r2SCAN+rVV10 run on Cs2Tc3Ge3 (P-6m2) (remark: the magnetic order is undecided) finished: net moment = 0.0 μB/atom
r2SCAN+D4 run on GeS2 (P42/nmc) finished: net moment = 0.0 μB/atom
r2SCAN+rVV10 run on Cu₂La₃Si₄ (P6̄2m, #189) finished: net moment = 0.1 μB/atom
r2SCAN meta-GGA run on WTiS (P4/nmm, #129) finished: net moment = 0.0 μB/atom